Computed values

When S_Ge or S_Si at the Si₀.₇₅Ge₀.₂₅/Si(001) interface (incorporated dose: 0.84x10^14 at/cm2) is calculated with r2SCAN (remark: the alloy is an ordered stand-in), the energy of segregation from the silicon interior to the interface is -0.09 eV and the interface segregation energy with respect to a bulk-like site in Si₀.₇₅Ge₀.₂₅ is 0.02 eV.
We ran r2SCAN+rVV10 on Immm CsO(010) on P6322 BaAl2O4(0001) and found that its work per unit area to separate the interface into two free surfaces is 1.30 J/m2, its closest atomic contact across the interface is 1.79 Å and its interfacial dipole shift is -1.24 eV.
We ran r2SCAN on silicon in silver at 550 K and found that its grain boundary segregation free energy is -0.517 eV, its segregation energy at the most favourable site is -0.651 eV and its solute-induced volume change ΔV per solute atom is -2.761 Å³.
When a Ni₃N(0001) [P6₃22]/Ag₂BaS₂(0001) [P3̄m1] junction is calculated with r2SCAN+rVV10 (remark: this method failed a lab check: work of separation), the work per unit area to separate the interface into two free surfaces is 1.76 J/m2.